Computed values

* Ga4S4TeSe (Imm2): DFT-HSE06 (remark: doubtful: it includes the strain energy of another functional's geometry) ΔHf -0.71 eV atom⁻¹
* HfSnO3 (Pm-3m, No. 221): rSCAN ΔHf -2.54 eV atom⁻¹
* Zn3HgCd3Se7 (R3m, No. 160): PET-MAD-S 1.6 (machine-learned potential) ΔHf -0.71 eV atom⁻¹
* La2Gd2ON3 (Pm, No. 6): DFT-PBEsol ΔHf -1.95 eV atom⁻¹
* Hg2BeSe3 (Cmc21, No. 36): DFT-PBEsol ΔHf -0.38 eV atom⁻¹
* PtSnTiSe6 (P312, No. 149): r2SCAN+rVV10 ΔHf -0.66 eV atom⁻¹
* Mg3Ba3AsP2H3 (R3, No. 146): vdW-DF-C09 ΔHf -0.96 eV atom⁻¹
* Al2Ni (Fm-3m, No. 225): RPA@r2SCAN ΔHf -0.42 eV atom⁻¹
* BiCs2OF5 (I4mm, No. 107): DFT (LDA) (remark: doubtful: it includes the strain energy of another functional's geometry) ΔHf -2.34 eV atom⁻¹
* CuLa2Ca (P4mm, No. 99): PET-MAD-S 1.6 (machine-learned potential) ΔHf -0.02 eV atom⁻¹
* ordered La3NSe1.5S0.5 (C2, No. 5): r2SCAN-L (remark: doubtful: it includes the strain energy of another functional's geometry) ΔHf -1.92 eV atom⁻¹
* In6AlAs6P (R3m): DFT-r2SCAN ΔHf -0.41 eV atom⁻¹
* ordered In0.5Al0.5As0.75Sb0.25 (Cm, No. 8): DFT-PBEsol ΔHf -0.24 eV atom⁻¹
* ordered YPd2Al0.5Ga1.5 (Amm2, No. 38): r2SCAN+rVV10 ΔHf -0.84 eV atom⁻¹
* IrLiK2Cl6 (I4/m, No. 87): PET-MAD-S 1.6 (machine-learned potential) ΔHf -1.62 eV atom⁻¹
* NaLiZrF6 (P312): MS-PBEl ΔHf -3.31 eV atom⁻¹
* VHf3C4 (Pmmm, No. 47): LAK (remark: doubtful: it includes the strain energy of another functional's geometry) ΔHf -0.84 eV atom⁻¹
* PbZn3TeSe3 (Pm): BEEF-vdW ΔHf -0.52 eV atom⁻¹
* ordered Rb0.5K0.5CaSb (P4mm, No. 99): rSCAN ΔHf -0.96 eV atom⁻¹
* AlInPBi (Pmm2, No. 25): r2SCAN+SOC ΔHf -0.18 eV atom⁻¹
* Ga2Mg2CaN4 (Cm, No. 8): DFT-r2SCAN ΔHf -0.83 eV atom⁻¹
* NiHfTi2 (P4/mmm, No. 123): DFT-PBEsol ΔHf -0.19 eV atom⁻¹
* ordered ScZr0.5Ti0.5Au4 (I4/mmm, No. 139): DFT (LDA) (remark: doubtful: it includes the strain energy of another functional's geometry) ΔHf -0.71 eV atom⁻¹
* Ga2PdCuTi2 (P-6m2, No. 187): TM ΔHf -0.51 eV atom⁻¹
* In3ZnSc3Si2 (P-62m, No. 189): BEEF-vdW ΔHf -0.30 eV atom⁻¹
* ordered Mg0.5Zn0.5CuGa (P-3m1, No. 164): DFT-PBEsol ΔHf -0.08 eV atom⁻¹
* MoHfSi (P-62m, No. 189): DFT-PBEsol ΔHf -0.68 eV atom⁻¹
* Rb2HfBr4I2 (C2/m): DFT-r2SCAN ΔHf -1.85 eV atom⁻¹
* ordered Ba2Sn0.5Ge0.5Se0.5S3.5 (P1, No. 1): MACE-MPA-0+D3(BJ) (machine-learned potential) ΔHf -1.55 eV atom⁻¹
* CuZrHf (P4/nmm, No. 129): vdW-DF2 ΔHf -0.18 eV atom⁻¹
* As4Se3SCl4 (Cm, No. 8): SevenNet-0+D3(BJ) (machine-learned potential) ΔHf -0.46 eV atom⁻¹
* Ir2TaZr5 (P-4m2, No. 115): SevenNet-l3i5 (machine-learned potential) ΔHf -0.37 eV atom⁻¹